First-principles data

formula	space group	method	magnetization M [μ_B/atom]
C10H11Br2CuNO5S	P-1	r2SCAN+rVV10	0.03
CuSiF6·4H2O	P2_1/c	r2SCAN+U+rVV10	0.05
NiTe2Se2	C2/m	r2SCAN+rVV10	0.05
Cs3LiSc2Cl9	P-3m1	r2SCAN+rVV10	0.07
K3Sr2OsO6	C2/m	DFT (r2SCAN)	0.00
NpI5	P-1	r2SCAN+rVV10	0.00
LiTc2Br8	P1	r2SCAN+rVV10	0.00
MnSb2Te4	C2/m	r2SCAN+rVV10	0.00
LaY2Pt	Pnma	DFT (r2SCAN)	0.20
Ba2ZrRuO6	Fm-3m	DFT (r2SCAN)	0.20
Sr6Ir5O15	R32	DFT (r2SCAN)	0.04
PaTe2Cl2	C2/m	r2SCAN+rVV10	0.00
Sc4MgHf2	R-3m	DFT (r2SCAN)	0.00
HfZnAl	Imma	DFT (r2SCAN)	0.00
CaZnVF6	P-31c	r2SCAN+U	0.33
ZrMoMn	Imma	DFT (r2SCAN)	0.00
CoPd5Cu2	I4/mmm	DFT (r2SCAN)	0.00
TaNi12Ga3	P4/mmm	DFT (r2SCAN)	0.12
Ag3F5	C2/m	DFT (r2SCAN)	0.12
Ca5Sn3	I4/mcm	DFT (r2SCAN)	0.07
Li3Eu2NbN4	C2/c	DFT (r2SCAN)	1.40
RhPd9Cu2	P4/mmm	DFT (r2SCAN)	0.32
Cr3Si4	I4/mmm	DFT (r2SCAN)	0.00
LaNpTe6	Amm2	r2SCAN+rVV10	0.00